Computed values

Task: estimate the r2SCAN-L result for CaTi2Ir2 in I4/mmm, no. 139.
Answer: average volume per atom 19.5 Å3/atom

Task: estimate the HISS result for AuGaSTe in I212121.
Answer: effective mass of electrons 0.10 m0

Q: What does Tersoff (force field) give for ZnO in P3m1, no. 156 ((0001) in-plane biaxial strain of -1.2%)?
A: The strain-induced change in total energy is 2.382 meV/atom and the mean in-plane normal stress in the tension-positive convention is -2.729 GPa.

Task: estimate the HSE06 hybrid DFT result for PdCu4 in I4/m.
Answer: lowest zone-centre optic mode frequency (negative when imaginary) 136.4 1/cm

Q: What does DD-r2SCANH give for Hg2Zn4S3Se3 in P3m1, no. 156 (uniaxial strain ∥ [0001]: -2%)?
A: The theoretical direct band gap is 1.811 eV.

Task: estimate the GW (G0W0 from PBEsol) result for ScInSb2S6 in R3m (-1.5% biaxial strain in the (0001) plane).
Answer: theoretical Eg 1.04 eV

Q: What does PET-OMat-S (machine-learned potential) give for Nb5MoCN5 in P3m1, no. 156 (remark: without LO-TO splitting)?
A: The maximum zone-center phonon frequency (no LO-TO splitting) is 676 1/cm.

Task: estimate the r2SCAN meta-GGA result for Ti3Mn3Ir2RhSn3 in Imm2, no. 44.
Answer: heat of formation -0.40 eV/atom

Task: estimate the GGA-PBEsol result for AuInS2 in R-3m.
Answer: effective mass of electrons 0.19 m0

Q: What does r2SCAN meta-GGA give for YZn2Ga2 in I4/mmm, no. 139 (at 4.5 gigapascals)?
A: The lowest zone-centre optic mode frequency (negative when imaginary) is 85.35 1/cm.

Q: What does PET-OMAD-S (machine-learned potential) give for In2Al4P3As3 in P3m1, no. 156 ((0001) in-plane biaxial strain of +2%) (remark: without LO-TO splitting)?
A: The maximum zone-center phonon frequency (no LO-TO splitting) is 439 1/cm.

Task: estimate the HSE06 hybrid DFT result for ScSi2 in P6/mmm (on the lattice of YSi2).
Answer: lowest zone-centre optic mode frequency (negative when imaginary) 55.68 1/cm

Q: What does GGA-PBEsol give for stannite Cu2CdSiTe4 ((001) in-plane biaxial strain of +0.5%) (remark: without LO-TO splitting)?
A: The maximum zone-center phonon frequency (no LO-TO splitting) is 347 1/cm.

Q: What does r2SCAN+rVV10 give for YScS3 in C2/m, no. 12?
A: The hole effective mass (harmonic mean over directions) is 1.033 m0 and the E_mix (ref. Sc2S3 and Y2S3, both P-3m1) is 16.30 meV/atom.

Q: What does GGA-PBEsol give for CuCdGaS3 in Cm, no. 8 (under biaxial strain of +3% in the (001) plane, other dimensions fixed) (remark: without LO-TO splitting)?
A: The maximum zone-center phonon frequency (no LO-TO splitting) is 343 1/cm.

Q: What does r2SCAN meta-GGA give for TiTaNb2C2 in P3m1, no. 156 (remark: doubtful)?
A: The Drude plasma frequency for light polarized in the basal plane is 3.380 eV.